| crystal | symmetry | system | theory | remark | result |
|---|---|---|---|---|---|
| M-type lutetium tantalate | - | - | r2SCAN | - | highest phonon frequency 843 cm-1; highest longitudinal phonon frequency at gamma 832 cm-1; mean phonon frequency 363 cm-1; Debye temperature of the mean phonon frequency 695 K; widest phonon gap 0 cm-1; zero point energy 67.4 meV/atom |
| TiRhBi | F-43m | - | HSE06 | - | electronic permittivity 18.1; refractive index 4.26; birefringence 0.000; reflectance below the gap 0.384; electronic polarisability 12.3 Å³ per formula unit |
| Ca6Si2O | Fm-3m | - | r²SCAN with spin–orbit coupling | The undoped crystal's own electrons and holes change the coefficient by 10 μV/K or more up to 10¹⁹ per cm³ at 600 K and up to 10²⁰ at 900 K, and the second set's often at heavier doping and lower temperature too. Those values, of which some even have their sign reversed, hang on the gap, and on giving electrons and holes the same relaxation time. r2SCAN usually makes a gap too narrow. HSE06 gives these bands a gap of 0.73 eV | undoped conductivity over relaxation time (300 K) 0.0014 ×10¹⁸ per Ω m s; undoped conductivity over relaxation time (600 K) 0.28 ×10¹⁸ per Ω m s; undoped conductivity over relaxation time (900 K) 1.7 ×10¹⁸ per Ω m s |
| Cr2InBaO8 | P-3, #147 | - | r²SCAN+U | has imaginary modes | most imaginary phonon frequency -91 cm-1 |
| zincblende beryllium selenide | - | p-type transport | HSE06 with spin–orbit coupling | - | Seebeck coefficient at 600 K (doping 1e+18 per cm³) 586 μV/K; Seebeck coefficient at 600 K (doping 1e+19 per cm³) 389 μV/K; Seebeck coefficient at 600 K (doping 1e+20 per cm³) 204 μV/K; Seebeck coefficient at 600 K (doping 1e+21 per cm³) 79 μV/K |
| ordered BeTe0.5S0.5 | I-42d, #122 | absolute temperature 300 K | r2SCAN | - | frequency below which heat is carried (50%) 53 cm-1; frequency below which heat is carried (90%) 118 cm-1 |
| MgTa2O6 | P42/mnm | - | r2SCAN | - | mean linear thermal expansion (100 K) 3.2 ppm/K; mean linear thermal expansion (200 K) 5.5 ppm/K; mean linear thermal expansion (300 K) 6.9 ppm/K; mean linear thermal expansion (400 K) 7.6 ppm/K; mean linear thermal expansion (500 K) 8.0 ppm/K; mean linear thermal expansion (700 K) 8.4 ppm/K |
| RuFeSr2O6 | C2/m, #12 | - | r²SCAN+U and HSE06 | - | highest polar longitudinal frequency 759 cm-1 |
| TaBa3As3O | Pnma, #62 | - | r²SCAN+rVV10 | - | isochoric specific heat at 298 K 0.223 J/(g K) |
| TiNaCs2F6 | C2/m, #12 | - | r²SCAN+U | - | calculated least direct gap 1.98 eV |
| Sn3Sr14As12 | R3, #146 | - | r²SCAN+rVV10 | without LO-TO splitting | highest zone-center phonon frequency 214 cm⁻¹ |
| Ba2WN3 | P-1 | - | r2SCAN | - | rms displacement at 298 K (Ba, a) 0.105 Å; rms displacement at 298 K (Ba, b) 0.093 Å; rms displacement at 298 K (Ba, c) 0.098 Å; rms displacement at 298 K (W, a) 0.076 Å; rms displacement at 298 K (W, b) 0.074 Å; rms displacement at 298 K (W, c) 0.073 Å |